NiIrCuAl [F-43m] | r2SCAN (remark: metallic, and in good metals electrons carry most of the heat) | electronic thermal conductivity LσT at room temperature (Wiedemann–Franz) 100 W/(m K) | K/μ 3.03 | P-wave velocity V_P 5.22 km/s | v_t 2.50 km/s | Debye sound velocity v_D 2.81 km/s | Debye temperature T_D 362 K | minimum lattice contribution to the thermal conductivity 1.1 W/(m K)
WNpCsO₆ [Imma] | r2SCAN+U | maximum integrated spin magnetization within an atomic sphere 1.82 Bohr magnetons | min E(other magnetic orders) − min E(altermagnetic orders) -2.1 meV per magnetic atom
perovskite CoHoO₃ | HSE06 (remark: 4f levels left out) | computed minimum direct energy gap 3.21 eV
HfMnSrN₃ [P2₁/m] | r2SCAN | m*_DOS (electrons) 1.7 m_0 | effective density of states in the conduction band at room temperature 5.8e+19 cm⁻³ | energy offset of the next same-spin conduction band 0.56 eV | hole effective mass m_h* 0.86 m_0 | valence band DOS mass 1.7 m_0 | VB effective density of states at room temperature 5.6e+19 cm⁻³
URhGe2 [Immm] | r2SCAN | formation energy per atom -0.64 eV atom⁻¹
Zn₄Cu₅Te₃O₁₈ [C2/c] | r2SCAN | bulk modulus K 135 GPa
Ga₁₂Zn₆Pt [R3̄] | r2SCAN | average Bader volume of Pt 24.5 Å3 | average Bader volume of Zn 15.6 Å3 | average Bader volume of Ga 17.7 Å3
In₂ZnAg₄Ca [R3̄m] | r2SCAN | ε_2^inter(0.5 eV) 79 | ε_2^inter(0.75 eV) 42 | ε_2^inter(1 eV) 26 | ε_2^inter(1.25 eV) 18 | ε_2^inter(1.5 eV) 19 | ε_2^inter(2 eV) 16
HfTl₃Sb₃Se₈ [R3̄m] | r2SCAN+rVV10 | avg. Bader charge (Tl) 0.57 e | avg. Bader charge (Hf) 2.07 e | avg. Bader charge (Sb) 1.06 e | avg. Bader charge (Se) -0.87 e
Ga₂Au₂ZrMg [P6̄m2] | r2SCAN | C11 213 GPa | C12 93.5 GPa | C13 58.7 GPa | C33 137 GPa | C44 22.7 GPa
PbCl3 [Pmmn] | r2SCAN+rVV10 | reflectance at a wavelength of 450 nm 32 % | reflectance at a wavelength of 550 nm 37 % | reflectance at a wavelength of 633 nm 39 % | reflectance at a wavelength of 650 nm 39 %
CuPtPdTi [I4̄m2] | r2SCAN | DOS at the Fermi level 0.43 per eV per atom
K2NaZnH5 [I4/mcm] | r2SCAN | Na quadrupolar coupling constant C_Q (absolute value) 2.45 MHz | highest-frequency Na NQR line 1.22 MHz | zinc electric field gradient (V_zz) -0.79 ×10²¹ V/m² | EFG asymmetry parameter η at the Zn site 0.00 | Zn quadrupolar coupling constant C_Q (absolute value) 2.32 MHz | highest-frequency Zn NQR line 0.695 MHz
Nb5GaSn2 [I4/mcm] | r2SCAN | plasma energy ħω_p 2.81 eV | root mean square (RMS) electron velocity on the Fermi surface 3.13 ×10⁵ m/s | λ × ρ_0 22.0 ×10⁻¹⁶ Ω m² | min. plasma freq. 2.37 eV | maximum plasma energy ħω_p 3.54 eV | electrical resistivity times electron mean free path (ρ·λ) for transport along the best axis 15.8 ×10⁻¹⁶ Ω m²
C₁₆H₃₈I₂N₄O₂ [P1̄] | r2SCAN+rVV10 | m*_DOS (electrons) 14 m_0 | effective density of states in the conduction band at room temperature 1.3e+21 cm⁻³ | spacing of the two lowest CBs 0.03 eV | hole effective mass m_h* 4.8 m_0 | valence band DOS mass 9.3 m_0 | VB effective density of states at room temperature 7.1e+20 cm⁻³
karrooite (MgTi2O5) [Cmcm] | r2SCAN | m*_DOS (electrons) 3.9 m_0 | effective density of states in the conduction band at room temperature 2e+20 cm⁻³ | spacing of the two lowest CBs 0.11 eV | hole effective mass m_h* 2.1 m_0 | valence band DOS mass 3.8 m_0 | VB effective density of states at room temperature 1.9e+20 cm⁻³